When kesterite-type SnZnCu2Se4 (-0.5% (100) biaxial strain) is calculated with PBEsol, the lowest zone-center optical phonon frequency (negative if imaginary) is 58.10 cm⁻¹.
We ran PBEsol on In2Na2SiGe3O12 (P1) and found that its lowest zone-center optical phonon frequency (negative if imaginary) is 82.74 cm⁻¹, its average high-frequency dielectric constant is 3.463 and its isotropically averaged refractive index n(λ → ∞) is 1.861.
We ran EAM (force field) on hcp Co (P63/mmc) (+2% [1-100] uniaxial strain, lateral dimensions fixed) and found that its lowest zone-center optical phonon frequency (negative if imaginary) is 158.3 cm⁻¹.
We ran r²SCAN on sodium gold tin selenide (NaAuSnSe2) (P2/c) and found that its lowest zone-center optical phonon frequency (negative if imaginary) is 25.08 cm⁻¹, its average high-frequency dielectric constant is 7.972 and its isotropically averaged refractive index n(λ → ∞) is 2.824.